DFT results

short-circuited Ir(111)/Hf<sub>0.5</sub>Zr<sub>0.5</sub>O<sub>2</sub>(111)/Ir(111) capacitor with the film in the ferroelectric Pca2_1 phase, 6 cation planes thick, ordered alloy, fcc Ir strained to fit the film, abrupt single-domain model, polarization counted from cubic fluorite, with 1/2 F added for each outermost cation at its top interface / PBEsol on r²SCAN+rVV10 geometries (remark: not checked against measurements) / average electron barrier of the two contacts, poled up minus poled down: -0.01 eV / energy difference between polarization states (up minus down): -0.43 J/m²
wurtzite Al<sub>0.67</sub>Sc<sub>0.33</sub>N(0001) film sandwiched between Ti-terminated TiN(111) electrodes under short-circuit conditions, 8 cation planes thick, ordered alloy with zigzag chains of the rarer cation, rock-salt TiN strained to fit the film, single domain, with Mg in place of all the outermost cations at its top interface / RPBE on r²SCAN+rVV10 geometries (remark: not checked against measurements; the electrode is strained by up to 5.6%; an interface reacted) / average electron barrier of the two contacts, poled up minus poled down: -0.75 eV / energy difference between polarization states (up minus down): 0.55 J/m²